Ti4VGa3 (I4/mcm); r²SCAN; size of the V NMR quadrupolar coupling CQ: 4.66 MHz; highest pure quadrupole resonance frequency of vanadium: 0.998 MHz
C12H8Br2N2O2 (P21/c); r2SCAN+rVV10; size of the N NMR quadrupolar coupling CQ: 3.03 MHz; highest pure quadrupole resonance frequency of nitrogen: 2.81 MHz; principal EFG component Vzz at the Br site: 73.6 ×10²¹ V/m²; EFG asymmetry parameter η at the Br site: 0.06; size of the Br NMR quadrupolar coupling CQ: 549 MHz; highest pure quadrupole resonance frequency of bromine: 275 MHz